Zn vacancy near the interface of amorphous Al2O3 on ZnO(11-20), depth in ZnO = 2.3 Å, relative to interface 1 | HISS (remark: one site in one model; the same calculation in HSE06 missed its lab check) | transition level above valence band of ZnO (+1/-1): 1.74 eV | transition level above valence band of ZnO (-1/-2): 1.70 eV